1. CdInGaO4 (Imma), (100) in-plane biaxial strain of -0.75%: DFT-PBE mean electron mass 0.16 m_e
2. ordered Hg0.25Zn0.75Te (Amm2), -1% strain applied along the [010] axis: DFT (LDA) mean electron mass 0.06 m_e
3. ordered Sc0.75In0.25N (Cmmm), -1% strain applied along the [001] axis: DFT (LDA) mean electron mass 0.28 m_e
4. 27R-silicon carbide, (0001) in-plane biaxial strain of -2.4%: GFN1-xTB (tight binding) mean electron mass 0.55 m_e; vs measured: unstrained SiC (α, P63mc): electron mass 0.6 m_e (averaged effective mass)
5. titanium orthosilicate (I-4): DFT-PBE (remark: doubtful) mean electron mass 3.60 m_e
6. SrSnBr4 (P4/nmm), at p = 2 GPa: r2SCAN+rVV10 mean electron mass 0.51 m_e
7. ordered Ge0.5Si0.5O2 (P2), -1% strain applied along the [001] axis: mBJ mean electron mass 0.63 m_e
8. Rb3TaNb2O9 (Cm): DFT-PBEsol mean electron mass 0.70 m_e
9. WMo3O8 (P-6m2): TASK mean electron mass 0.65 m_e
10. ordered Cs0.5Rb0.5PbI3 (P4/mmm): DFT-PBEsol mean electron mass 0.15 m_e
11. Zn2Ta2O7 (C2/m): vdW-DF2 mean electron mass 1.24 m_e
12. Sc5Al2N7 (R-3m): DFT-PBE (remark: doubtful: the gap is so narrow that the bands may be inverted) mean electron mass 0.30 m_e
13. monoclinic rubidium molybdate, uniaxial ε_[100] = +2.25%, ε⊥ = 0: DFT-PBEsol (remark: doubtful) mean electron mass 1.86 m_e
14. WSSe (P3m1), +1.5% strain applied along the [11-20] axis: GFN1-xTB (tight binding) mean electron mass 0.56 m_e
15. InAlO3 (R3c), -0.75% strain applied along the [1-100] axis: DFT (LDA) mean electron mass 0.30 m_e
16. orthorhombic lanthanum dititanate (Cmc21), (001) in-plane biaxial strain of -2.25%: PBE+U mean electron mass 3.44 m_e
17. ordered Sn0.5Ge0.5P (R3m): optB86b-vdW mean electron mass 0.33 m_e
18. silver nitrite (Imm2): rVV10 mean electron mass 1.65 m_e
19. ordered In0.5Sc0.5N (P3m1): LAK mean electron mass 0.23 m_e
20. hexagonal InGaO3 (P63/mmc), (0001) in-plane biaxial strain of -1%: mBJ mean electron mass 0.32 m_e
21. Pb3Sn2TiO9 (Pm): SCAN mean electron mass 0.45 m_e
22. InGa7Se8 (P3m1): optB88-vdW mean electron mass 0.09 m_e
23. Ba3MgP2O (P4/mmm): PBEsol+U (remark: doubtful: the result may have an error that comes from the set-up or the analysis) mean electron mass 0.25 m_e
24. cubic barium zirconate (Pm-3m), +0.75% strain applied along the [001] axis: DFT (r2SCAN) mean electron mass 0.52 m_e